crystal; symmetry; theory; result; experimental value
ZnGeP2; Pna2_1; GGA-PBE; electron effective mass m* 0.36 m_e; -
zinc-blende GaAs; F-43m; GGA-PBE; calculated minimum vertical band gap 0.150 eV; band gap = 1.43 eV (bulk)
Li2TiWO6; R3; GW (G₀W₀@PBEsol); calculated electronic band gap 4.62 eV; -
ordered Sn0.5Si0.5O2; F-43m; SevenNet-0+D3(BJ) (machine-learned potential); bulk modulus 104 GPa; -